crystal	space group	case	functional	result
RaMgPH	P3m1	-0.5% biaxial strain in the (0001) plane	DFT (r2SCAN)	min. optical phonon freq. at Γ (imag. as negative) 120.5 cm-1; ε∞ (isotropic average) 6.669; long-wavelength index of refraction (isotropic average) 2.583; linear birefringence (e-ray index minus o-ray index) -0.063
tetragonal O2 Pb1	I4/m, #87	-4.5% strain along the [110] axis, no transverse cell relaxation	DFT (r2SCAN)	elastic strain energy 9.693 meV per atom; uniaxial stress σ (positive in tension) -3.926 GPa
orthorhombic Si1 Ti5	Cmmm, #65	-	DFT (r2SCAN)	density 4.591 g/cc; mean distance to the closest neighbouring atom 2.734 Å; lattice parameter a 3.907 Å; b 12.96 Å; c-axis lattice parameter 3.820 Å; average nearest-neighbor distance at the 12-coordinate Si site 2.815 Å
orthorhombic Co3 Mo2 Ti3 V3 W1	Imm2, #44	-	vdW-DF2	cell volume per atom 14.6 Å³/atom